Calculated properties

We ran r²SCAN on BiCo6La12 (space group Im-3, #204) and found that its La-site Vzz is -7.52 ×10²¹ V/m², its (Vxx − Vyy)/Vzz at the La site is 0.53, its La quadrupolar coupling magnitude is 37.5 MHz, its highest NQR transition frequency for La is 7.79 MHz, its Co-site Vzz is -4.40 ×10²¹ V/m² and its (Vxx − Vyy)/Vzz at the Co site is 0.06.

When RuSiY2 (space group P21/m, #11) is calculated with r²SCAN, the Drude plasma energy ħΩ_p is 2.72 eV, the RMS Fermi velocity is 3.35 ×10⁵ m/s, the resistivity–mean free path product (ρλ) is 23.5 ×10⁻¹⁶ Ω m², the ωp,min is 2.00 eV, the ωp,max is 3.45 eV and the resistivity–mean free path product along the best axis is 15.8 ×10⁻¹⁶ Ω m².

We ran r²SCAN on Ga2MnS4 (space group Pm, #6) and found that its me*[010] is 0.48 mₑ, its electron effective mass at 4° from the c axis is 0.60 mₑ and its me* at 4° from the (100) plane normal is 1.4 mₑ.

When FeSSe (space group P2/m, #10) is calculated with r²SCAN, the linear pressure coefficient of Eg is 7.3 meV/GPa, the computed ∂Eg/∂(ln V) is -1.00 eV, the computed aV (lowest direct gap) is -2.20 eV and the bulk modulus B is 136 GPa.